Simulation summary

We ran hybrid DFT (HSE06) on a (11-20) slab of AlAs2Ga4P3 [No. 160] (film thickness 3.9 Å) and found that its surface energy is 0.6 J/m².
When a (110) slab of Sr2Zn3 [No. 64] (film thickness 9.9 Å) is calculated with sX-LDA (remark: doubtful: it includes the strain energy of another functional's geometry), the surface energy is 0.7 J/m².
When a (100) slab of CoNi2Ta [No. 119] (film thickness 5.4 Å) is calculated with EAM (force field), the surface energy is 2.2 J/m².
When the (110) surface of Ru5Pt4 [I4/mmm] (11.5 Å film) is calculated with DFT (r2SCAN), the surface energy is 2.3 J/m².